Simulation summary

formula & symmetry & system & method & magnetization M [μ_B/atom] \\
\hline
NiFe & I4_1/amd & (110) surface plane, t_film = 9.9 Å & HSE12s & 2.08 \\
triiron boride & Pnma & (010) surface plane, t_film = 6.5 Å & HSE12s & 2.22 \\
Ni7Cu3 & C2/m & (110) surface plane, t_film = 10.1 Å & HSE06 & 0.59 \\
Fe8Co4SiGe3 & P-43m & - & r2SCAN & 1.46 \\